First-principles data

In-doped Rh Σ5 (310)[001] symmetric tilt grain boundary (fcc), one impurity atom per 0.91 nm²
functional: RPBE
remark: only its sign in r2SCAN was checked against measurements
Rice-Wang change in cleavage work per impurity atom (negative when embrittling), impurity left in place on cleavage: -0.57 eV

cubic diamond (C), germanium–vacancy pair (V_C–Ge_C), charge +1, spin 1/2, about C2h symmetry, nucleus: Ge with 6 C at 2.02 to 2.04 Å, part of the defect, 2.02 Å from the atom with the most spin
functional: DFT-HSE06
integrated spin magnetization in the atom's Voronoi volume: -0.014 electrons
net s-electron spin within the atom's projector augmented-wave sphere: -0.018 electrons
Np↑ − Np↓ in the atom's PAW sphere: -0.046 electrons
d-projected spin magnetization within the atom's PAW sphere: 0.054 electrons